Simulation summary

Calculations on monoclinic cobalt sulfarsenide (P2/m) with r²SCAN yield a smallest separation between any cobalt atom and another atom of 2.213 Å.